r²SCAN+rVV10 predicts that an unsupported 8-cation-layer Hf₀.₅Zr₀.₅O₂ (100) slab cleaved from the tetragonal P42/nmc phase (Miller indices referred to a 3.6 × 3.6 × 5.2 Å cell, alternating Hf and Zr planes, 3 O each replaced by 2 F per surface per 37 Å² cell) (remark: not checked against measurements; it may have no barrier to the lower form; only metastable) has a surface stress along the cell's 5.18 Å edge (positive if tensile) of -0.93 N/m, a surface stress perpendicular to the cell's 5.18 Å edge (positive if tensile) of -0.72 N/m and a magnitude of the shear surface stress along the cell's 5.18 Å edge of 0.01 N/m. r²SCAN+rVV10 predicts that an m-HfO₂ (100) slab in vacuum (P21/c, 6 cation layers) (1x2 slab supercell without adsorbates) (remark: not checked against measurements) has a surface stress along the cell's 5.18 Å edge (positive if tensile) of 0.77 N/m, a surface stress perpendicular to the cell's 5.18 Å edge (positive if tensile) of -0.31 N/m and a magnitude of the shear surface stress along the cell's 5.18 Å edge of 0.01 N/m.